First-principles data

Compound; Symmetry; System; Theory; IP [eV]
La6MoO12; R-3; (0001) surface, ending in 3 O over 3 O and 3 La, from the bulk band edges; r2SCAN meta-GGA; 5.70
(0001)-oriented NASICON-type SrZr₄(PO₄)₆ surface; -; outermost layer Zr, subsurface 3 O, from the bulk band edges; r2SCAN meta-GGA; 8.65
(0001)-oriented Ba₃CaNb₂O₉ surface; No. 164; outermost layer a half-occupied layer of Ca, subsurface Ba, from the bulk band edges; HSE06 hybrid DFT; 3.77
(010)-oriented MgHg₂S₃ surface; No. 44; outermost layer HgS, subsurface MgS, from the bulk band edges; r2SCAN+rVV10; 6.34